r²SCAN+rVV10 gives an O dangling bond (backed by two Al) near the interface of amorphous Al2O3 on monolayer MoS2 (1.2 Å into the amorphous Al2O3 from interface 1, Fermi level at the VBM of monolayer MoS2, against H2 molecules) (remark: one site in one model; not checked against measurements) an E_f from the H-passivated site, q = 0 of 2.94 eV and an E_f from the H-passivated site, q = -1 of 3.08 eV.

transition-state theory on rev-vdW-DF2//r²SCAN+rVV10 gives the reaction HfCp(NMe2)3 → Hf(C5H5)(NMe2)2* + NMe2* (HfCp(NMe2)3 = (cyclopentadienyl)tris(dimethylamido)hafnium) at a full inhibitor layer of acetic acid (bound by AcOH → C2H3O2* + ½ H2; 6.7 per nm²), less one molecule per cell, on bare Cu(111) (1.48 nm² cell, gas at 10 Pa) (remark: not checked against measurements; a product has no bond to the surface, and might desorb; a surface atom is drawn up, over an unknown barrier; from a constrained structure, not a true saddle; the inhibitors move aside, over an unknown barrier; the product can fall back, so it assumes a further step that takes 1 s; with estimated vibrations) a log10 of the site-normalised net rate (s⁻¹) at 150 °C, parallel reactions not considered of -20.8, a log10 of the site-normalised net rate (s⁻¹) at 250 °C, parallel reactions not considered of -20.1 and a log10 of the site-normalised net rate (s⁻¹) at 350 °C, parallel reactions not considered of -19.6.

DD-PBE0 on HSE06 geometries gives a lattice vacancy in diamond-cubic germanium (space group Fd-3m) (at the measured lattice, charge -3, spin 1/2, about C1 symmetry, nucleus: Ge with 4 Ge at 2.46 to 2.54 Å, 5.57 Å from the atom with the most spin) (remark: probably depends on the cell's size; sensitive to the k-mesh; rough, as it's sensitive to the k-mesh; the isotropic part lacks core polarization) an isotropic ⁷³Ge hyperfine constant of -20.0 MHz and a ⁷³Ge axial hyperfine parameter b (defined by A∥ = a + 2b) of -2.84 MHz.

LAK on r²SCAN geometries predicts that an O atom (bonded to 3 In and 1 Ga; 3.14 Å from the defect) at interstitial H (charge -1; as H on metal; nearest metals Zn at 1.8 Å, Zn at 2.0 Å, Ga at 2.0 Å, Ga at 2.8 Å and Zn at 3.1 Å) in InGaZnO4 (amorphous, quench rate = 3 K/ps) (remark: such values missed their lab check; a learned potential made the glass; usually not the lowest form at this charge) has a ¹⁷O NMR quadrupolar coupling parameter C_Q of -2.23 MHz.

optB88-vdW//r²SCAN+rVV10 gives tricarbonyl(1,3-cyclohexadiene)ruthenium adsorbed on a full inhibitor layer of butanethiol (bound by BuSH → C4H9S* + ½ H2; 5.7 per nm²), less one molecule per cell, on bare (0001) face of ruthenium (lateral cell area: 1.57 nm²) (remark: not checked against measurements) a molecular adsorption energy, E(surface + molecule) − E(surface) − E(molecule) of -0.66 eV.

HSE06 on r²SCAN+rVV10 geometries predicts that Al0.75Sc0.25N in the NaCl (B1) structure containing 2.08% indium on the metal sites (fully relaxed Al35Sc12InN48 supercell, one special quasi-random structure) (remark: not checked against measurements) has a valence-band-edge shift from the wurtzite phase, referenced to the anions of 1.07 eV and a ΔE_c relative to wurtzite (anion-aligned) of -0.70 eV.

one-shot HSE06 on r²SCAN+rVV10 orbitals and geometries predicts that an isolated slab with 6 metal-atom layers built from bulk P42/nmc ZrO2 in the (001) orientation (H2O adsorbed on both surfaces at 4 per 26 Å² each, indexed to lattice parameters 3.6, 3.6 and 5.2 Å) (remark: not checked against measurements; it may have no barrier to the lower form; some molecules are loosely bound and turn easily; sensitive to the arrangement of H; only metastable; the k-mesh can miss a band edge) has an ionization energy averaged over both surfaces of 8.18 eV, an electron affinity E_vac − E_C (avg. of both sides) of 2.35 eV and a theoretical bandgap energy (counting any surface states) of 5.83 eV.

B2GP-PLYP-D3(BJ)//ωB97X-D3(BJ) predicts that F atom loss from gaseous FeF2(CO)2 to form FeF(CO)2 (remark: not checked against measurements; a ground state's spin is unsure; spin-contaminated) has a bond dissociation energy (BDE) at 0 K of 4.76 eV.

r2SCAN gives a tantalum dopant on a germanium site in rutile germanium dioxide (space group P4_2/mnm) a no. of unpaired e⁻ (charge +1) of 0.0 and a no. of unpaired e⁻ (charge 0) of 1.

scalar-relativistic CCSD(T) predicts that an isolated Cl⁰–Cu⁰ atom pair (lowest-energy state found, with respect to the isolated atoms) (remark: not checked against measurements) has an energy relative to the separated atoms at R = 0.5 Å of 948.0 eV, an energy relative to the separated atoms at R = 0.6 Å of 521.7 eV, an energy relative to the separated atoms at R = 0.7 Å of 284.4 eV, an energy relative to the separated atoms at R = 0.8 Å of 162.0 eV, an energy relative to the separated atoms at R = 0.9 Å of 96.77 eV and an energy relative to the separated atoms at R = 1 Å of 59.74 eV.

PBEsol on r²SCAN+rVV10 geometries gives a shorted capacitor of polar (Pca21) Hf0.5Zr0.5O2 (001) between W(110) electrodes (8 cation planes thick, ordered alloy, bcc W strained to fit the film, abrupt single-domain model, polarization counted from cubic fluorite, with 1/2 F added for each outermost cation at its top interface) (remark: not checked against measurements; such voltages were far off in lab checks, mostly with the wrong sign) a V_built-in (top-electrode minus bottom-electrode electron barrier, zero electric displacement) of -0.09 V.

ωB97X-D3(BJ) gives the gas-phase oxygen transfer MoOF4 + CO → MoF4 + CO2 an entropy of reaction at 298 K and 1 bar of 24.8 J/(mol K) and a vibrational zero-point term in Δ_rH of 2.7 kJ/mol.

rev-vdW-DF2 gives decomposition of adsorbed SiHN(CH3)2 to adsorbed N(CH3)2 and adsorbed SiH on the Mo(321) surface (remark: further bonds break past the saddle) a d_TS(N-Si), breaking bond of 2.44 Å, a magnitude of the imaginary frequency at the transition state in the rigid-slab approximation of 210 cm^-1, a net charge on the adsorbate at the saddle point (Bader partitioning) of -0.74 e and a zero-point energy correction to the forward activation energy of -0.04 eV.

r2SCAN gives GaAs (F-43m) with O on 3.7% of the As sites (8.1×10²⁰ cm⁻³) (periodic array of neutral dopants, at the undoped r2SCAN lattice) a mean Δa/a_0 (free cell) of -0.531 % and a linear lattice strain per unit dopant concentration of -6.52 Å^3.

rev-vdW-DF2 predicts that surface-bound SiBrI3 on silicon-terminated TaSi2(10-12) (remark: some starts fell apart, so it may be short-lived) has a smallest bond length between I of the adsorbate and Ta of the surface of 3.03 Å, a smallest bond length between I of the adsorbate and Si of the surface of 3.10 Å, an internal Br-Si bond length of the adsorbate of 2.23 Å and a r_max(Si–I), adsorbate-internal bonds of 2.57 Å.

r2SCAN predicts that La3Ni4Ga2 (space group C2/m) (r2SCAN structure, axes b < c < a) has a v_F (Fermi-surface average) of 3.02 ×10⁵ m/s.